Calculated properties

Within r2SCAN+rVV10, C3H6P2O3 (Pmn2_1) is found to have an O 2p orbital occupancy per atom of 4.7 and a DOS-weighted average of E − E_VBM over occupied O 2p states of -4.04 eV.